Computed values

[DFT-r2SCAN] monoclinic Ta2Nb7 (C2/m, #12), +2% (100) biaxial strain (remark: doubtful): strain-induced change in total energy = 4.869 meV atom⁻¹